[r²SCAN+rVV10] InAlCl4 (space group Pnma), (210) surface, ending in Cl over Cl and Cl, from the bulk band edges: VBM depth below vacuum = 7.1 eV
[HSE06] arsenopyrite-type RuSSb(0 0 1) surface, Sb termination above S, from the bulk band edges: VBM depth below vacuum = 5.1 eV
[r²SCAN] 15R-SZn(101̄4) surface, Zn termination above Zn and S, from the bulk band edges: VBM depth below vacuum = 5.8 eV [experiment: SZn (phase not stated): ionisation energy 7.5 eV (photothreshold)]
[r²SCAN] AsBePSi(0 0 1) surface (space group I2₁2₁2₁, #24), half a plane of As termination above BeSi, from the bulk band edges: VBM depth below vacuum = 5.8 eV